| Compound | System | Theory | Remark | (+2/+1) charge transition level above the a-ZrO2 VBM [eV] | (+1/0) charge transition level above the a-ZrO2 VBM [eV] |
|---|---|---|---|---|---|
| V_O–S complex near the a-ZrO2/a-Al2O3 interface | distance from interface 1 into the amorphous Al2O3: 0.1 Å | DFT (r2SCAN) | one site in one model; a metastable level in HSE06; the same calculation in HSE06 missed its lab check | 1.75 | 1.09 |